[r2SCANh] AlS (space group R-3m): calculated band gap = 2.2 eV
[PET-OMat-S (machine-learned potential)] Mg4IrPtSi2 (space group P-6m2): GH = 67.95 GPa, modulus of elasticity (Hill average) = 166.2 GPa, single-crystal elastic constant C11 = 232.9 GPa, single-crystal elastic constant C12 = 93.03 GPa, single-crystal elastic constant C13 = 40.33 GPa, single-crystal elastic constant C33 = 136.5 GPa